When the Sb-for-Si substitution at an undercoordinated Si site (three Si–N back bonds, one dangling bond) near the interface in SiO2-capped Si3N4 (6.8 Å into the amorphous Si3N4 from interface 1) is calculated with r²SCAN (remark: one site in one model; the defect moves or rebonds away from this site; the same calculation in HSE06 missed its lab check), the transition level above valence band of amorphous Si3N4 (0/-2) is 2.13 eV.
When near-interface H interstitial in Si3N4/Si(001) (0.2 Å into the Si from interface 2, bonded to 1 N at charge +1, bonded to 1 Si at charge -1) is calculated with HSE06 (remark: one site in one model; one charge is only metastable; includes a wider rearrangement of the stack; its depth differs with its charge; this method missed its lab check), the transition level above valence band of amorphous Si3N4 (+1/-1) is 3.10 eV and the transition level below conduction band of amorphous Si3N4 (+1/-1) is 1.34 eV.